Computed values

formula; symmetry; method; remark; effective mass of electrons [mₑ]
KRhTe2; R-3m; r2SCAN meta-GGA; -; 0.25
ordered Sc0.4Ga0.2Al0.4N; I-4m2, No. 119; TM; -; 0.44
CsInS2; R-3m, No. 166; DFT (PBEsol); -; 0.21
Zn2HfO4; Imma, No. 74; r2SCAN meta-GGA; -; 0.32
Cs2MgI3Br; Immm; vdW-DF-C09; -; 0.41
PbMg4TeS2Se2; Cm; DFT (PBEsol); -; 0.44
ordered In0.6Ga0.2Al0.2P; R3m, No. 160; r²SCAN+D4; -; 0.14
CsKPdCl4; Pmmm; DFT-LDA; doubtful; 1.23
Ag2TlPO4; I-42m, No. 121; DFT (PBEsol); -; 0.51
KSeO2Br; P21/m, No. 11; r2SCAN meta-GGA; doubtful; 0.54
Mg5S2Se2Te; R3m; r²SCAN+D3(BJ); -; 0.25
IrSiS; P21/c, No. 14; DFT (PBEsol); -; 0.55
SrMgSe2; R-3m, No. 166; DFT-LDA; -; 0.16
CaSbS2Br; C2/m, No. 12; optB88-vdW; -; 0.39
BaBi2O6; P-31m, No. 162; r2SCAN meta-GGA; -; 0.46
ZnAlAsSe; R3m, No. 160; BEEF-vdW; -; 0.11
Ba2In2O5; P4/mmm, No. 123; r2SCAN meta-GGA; -; 0.21
CdInGaTe4; I-4, No. 82; HSE06 hybrid DFT; -; 0.14
SrLiBi; I41md, No. 109; DFT (PBEsol); doubtful: the gap is so narrow that the bands may be inverted; 0.07
ordered Cd0.4Mg0.4Zn0.2Se; R3m, No. 160; r2SCAN meta-GGA; -; 0.16
AgGaTeS; I212121, No. 24; DFT-LDA; -; 0.07
Rb2MgZn2Se4; C2/m, No. 12; r2SCAN meta-GGA; -; 0.22
Rb2NbSeBr4Cl; I4mm, No. 107; DFT (PBEsol); doubtful; 1.18
ZnSiO3; R3c, No. 161; PBEsol+U; -; 0.33